Computed values

Within LAK on r2SCAN geometries, Pb-doped AlN (P63mc, 2.78% of Al sites substituted, 1.3×10²¹ cm⁻³) (neutral dopants in a periodic supercell, undoped r2SCAN lattice parameters, without SOC) (remark: not checked against measurements) is found to have a calculated VBM-referenced mean energy of the in-gap impurity band (IB) for majority spin of 2.73 eV, a calculated low-energy edge of the spin-majority impurity band (IB) in the forbidden gap, measured from the VB top of 2.56 eV, a calculated highest energy of the dopant-induced gap band in the majority spin channel with respect to the VBM of 2.81 eV, a fractional occupation of the majority-spin impurity band in the band gap of 100 %, a Pb site-projected character of the majority-spin impurity band (IB) within the bandgap of 35 % and a degree of localisation of the majority-spin in-gap impurity band on the atoms neighbouring Pb of 54 %.